{"formula": "CrO₂F₂", "sg": "P2₁/c", "case": "Se at the O position (site 1 of 2), 1-in-16 replacement", "xc": "r2SCAN meta-GGA", "remark": "doubtful: a label or description may not fit the structure that was computed", "theoretical widest gap near the Fermi level [eV]": 1.163, "theoretical gap between filled and empty levels [eV]": 1.163}
{"formula": "BaAl", "sg": "R3̄m", "xc": "HSE06 hybrid DFT", "remark": "doubtful", "theoretical widest gap near the Fermi level [eV]": 0.347, "theoretical gap between filled and empty levels [eV]": 0.347}
{"formula": "Ca₂MgSbBi", "sg": "Cmc2₁", "case": "neutral Ca-on-Mg antisite, calculated in a cell of 30 atoms", "xc": "r2SCAN meta-GGA", "theoretical widest gap near the Fermi level [eV]": 0.693, "theoretical gap between filled and empty levels [eV]": 0.693}
{"formula": "ordered W₀.₅Mo₀.₅O₃", "sg": "Pm", "case": "N at the O position (site 1 of 6), 1-in-24 replacement", "xc": "PBE0@PBE", "remark": "doubtful", "theoretical widest gap near the Fermi level [eV]": 2.934, "net spin moment of the cell [μB]": 1, "largest spin moment on one atom [μB]": 0.276}
{"formula": "cubic perovskite SrSiO₃", "xc": "r2SCAN+D3(BJ)-ATM", "theoretical widest gap near the Fermi level [eV]": 3.872, "theoretical gap between filled and empty levels [eV]": 3.872}
{"formula": "CdGeP₂ chalcopyrite", "case": "Nb at the Ge position, 1-in-8 replacement", "observed": "undoped CdGeP2 (I-42d): band gap 1.8 eV", "xc": "HISS", "theoretical widest gap near the Fermi level [eV]": 1.291, "theoretical gap between filled and empty levels [eV]": 1.291, "net spin moment of the cell [μB]": 1, "largest spin moment on one atom [μB]": 0.642}
{"formula": "BaMgS₂O₈", "sg": "R3̄", "case": "vanadium at the S position, V doping level: 25%", "xc": "HSE06 hybrid DFT", "theoretical widest gap near the Fermi level [eV]": 3.828, "theoretical gap between filled and empty levels [eV]": 0.000, "net spin moment of the cell [μB]": 1, "largest spin moment on one atom [μB]": 0.350}
{"formula": "GaAl5P3Sb3", "sg": "Pmm2", "xc": "r2SCAN+rVV10", "theoretical widest gap near the Fermi level [eV]": 0.398, "theoretical gap between filled and empty levels [eV]": 0.398}